C13H10BrNO (space group P-1)
functional: r2SCAN+rVV10
C45: -1.1 GPa
C46: -0.4 GPa
C56: 0.8 GPa

CrIr2 (space group No. 62)
functional: r2SCAN
C11: 516 GPa
C12: 133 GPa
C13: 148 GPa
C22: 523 GPa
C23: 147 GPa
C33: 520 GPa

C14H12CoN4 (space group No. 15)
functional: r2SCAN+rVV10
C44: 2.4 GPa
C55: 10.8 GPa
C66: 8.1 GPa
C15: -0.5 GPa
C25: -3.1 GPa
C35: -4.4 GPa

La4AsTeSe2 (space group No. 10)
functional: r2SCAN+rVV10
C11: 117 GPa
C12: 36.9 GPa
C13: 54.4 GPa
C22: 119 GPa
C23: 55.1 GPa
C33: 98.1 GPa